{"formula": "Al2CdN4Sn", "sg": "Pc, No. 7", "case": "zirconium-on-aluminum substitution", "xc": "a hydrogen-like model (on r²SCAN+rVV10's band mass)", "remark": "a hydrogen-like estimate", "depth of the Zr donor level below the CBM [eV]": 0.03, "depth of the deepest CTL from the closest band edge [eV]": 0.03}